Calculated properties

We ran HSE06 (relaxed in HSE06) on O interstitial in amorphous Ga2O3 (at a site where it rests at charge 0 as a peroxide ion, with O bonded to Ga at 2.07 Å, Ga at 2.08 Å, and O bonded to Ga at 1.92 Å, Ga at 1.96 Å) (remark: a learned potential made the glass; not checked against measurements, and a related check on crystals missed; the RPA puts such levels lower in energy; one site in one model) and found that its transition level below conduction band (0/-2) is 1.51 eV. We ran HSE06 hybrid DFT on an O vacancy in amorphous In-Ga oxide (In:Ga = 1:5) (mean over 8 sites with 1 In + 2 Ga around the O site) (remark: a learned potential made the glass; not checked against measurements; the RPA puts such levels lower in energy) and found that its transition level below conduction band (+2/0, with both charges kept at one site) is 0.68 eV. When N on O's site in amorphous In-Zn oxide (In:Zn = 1:2) (at an O site originally bonded to Zn at 1.92 Å, Zn at 1.99 Å, Zn at 2.08 Å, In at 2.10 Å) is calculated with DD-PBE0 (remark: a learned potential made the glass; not checked against measurements, and a related check on crystals missed; a single hole may be bound too weakly; one site in one model), the transition level below conduction band (+1/0) is 0.12 eV, the transition level below conduction band (0/-1) is 1.26 eV, the transition level above valence band (+1/0) is 2.61 eV and the transition level above valence band (0/-1) is 1.46 eV. We ran HSE06 hybrid DFT on the O-site F dopant in amorphous InGaZnO (In/Ga/Zn = 3/1/2) (at an O site originally bonded to Zn at 1.98 Å, Ga at 2.01 Å, In at 2.08 Å, In at 2.18 Å) (remark: a learned potential made the glass; not checked against measurements; one site in one model; may include the glass's own relaxation) and found that its transition level below conduction band (+1/-1) is -0.52 eV. When substitutional hydrogen on an oxygen site (H_O) in amorphous InGaZnO4 (mean over 3 sites with 1 Ga + 2 Zn around the site) is calculated with HSE06 hybrid DFT (remark: a learned potential made the glass; not checked against measurements; the RPA puts such levels lower in energy; leaves out sites that trap nothing; some of its traps are shallow in r2SCAN, and may ionise in a larger cell), the transition level below conduction band (+1/-1) is -0.87 eV and the transition level below conduction band (+1/-1, after any downhill hop at each charge) is -0.87 eV. When O-vacancy defect in an a-In-Ga-O film composition of In:Ga = 1:1 (atomic) (180-atom sample no. 7) is calculated with HSE06 (relaxed in HSE06) (remark: a learned potential made the glass; not checked against measurements; the RPA puts such levels lower in energy; corrected for the glass's own relaxation), the transition level below conduction band (+2/0, between each charge's most stable site) is -0.12 eV. We ran DD-PBE0 on N_O in amorphous In-Zn oxide (In:Zn = 1:3) (at an O site originally bonded to In at 2.08 Å, In at 2.11 Å, Zn at 2.15 Å, In at 2.35 Å) (remark: a learned potential made the glass; not checked against measurements, and a related check on crystals missed; one site in one model) and found that its transition level below conduction band (+1/-1) is 0.23 eV and its transition level above valence band (+1/-1) is 2.61 eV. We ran r2SCAN meta-GGA on interstitial oxygen in amorphous indium zinc oxide (In:Zn = 1:5) (at a site where it rests at charge 0 as a peroxide ion, with O bonded to Zn at 1.96 Å, Zn at 2.01 Å, Zn at 2.17 Å, and O bonded to Zn at 2.05 Å, In at 2.20 Å) (remark: a learned potential made the glass; not checked against measurements, and a related check on crystals missed; the RPA puts such levels lower in energy; one site in one model) and found that its transition level below conduction band (0/-2) is 0.48 eV. We ran HSE06 hybrid DFT on interstitial hydrogen in amorphous indium gallium oxide (In:Ga = 1:2) (180-atom sample no. 6) (remark: a learned potential made the glass; not checked against measurements; the RPA puts such levels lower in energy) and found that its transition level below conduction band (+1/-1, between each charge's most stable site, counting only the hydride at -1) is -0.61 eV and its transition level below conduction band (+1/-1, between each charge's most stable site) is -0.38 eV. When an adatom of Pt on free-standing monolayer h-BN is calculated with rev-vdW-DF2 (remark: the conduction band edge is a weakly bound state; such values missed their lab check), the transition level below conduction band (+1/0) is 4.83 eV and the transition level below conduction band (0/-1) is 1.17 eV. When O-vacancy defect in an a-Ga-Zn-O film composition of Ga:Zn = 1:2 (atomic) (mean over samples) is calculated with r2SCAN meta-GGA (remark: a learned potential made the glass; not checked against measurements; the RPA puts such levels lower in energy), the transition level below conduction band (+2/0, between each charge's most stable site) is -0.08 eV. We ran r2SCAN meta-GGA on the O-site N dopant in amorphous InGaZnO (In/Ga/Zn = 3/1/1) (at an O site originally bonded to Zn at 1.96 Å, Zn at 2.06 Å, In at 2.08 Å, Zn at 2.14 Å) (remark: a learned potential made the glass; not checked against measurements, and a related check on crystals missed; the RPA puts such levels lower in energy; one site in one model; in a larger cell the conduction band may take its electrons) and found that its transition level below conduction band (+1/-1) is 0.15 eV.